First-principles data

## quartz (SiO₂) (P3₂21, No. 154), point defect Kᵢ, M_tot = 1 μ_B at q = 0, M_tot = 0 μ_B at q = -1, metastable state at q = 0
HSE06 results
remark: one charge is never the lowest (negative U)
(-/0) thermodynamic transition level above the valence band edge: 5.40 eV
(-/0) thermodynamic transition level below the conduction band edge: 2.42 eV

## amorphous InGaZnO4 of low density (5.53 g/cm³), O atom (bonded to 2 Ga and 1 Zn at 1.84 to 1.93 Å), defect-free, quenched sample 3
LAK on r²SCAN geometries results
remark: such values missed their lab check; a learned potential made the glass
electric quadrupole coupling constant C_Q of the O-17 nucleus: 5.65 MHz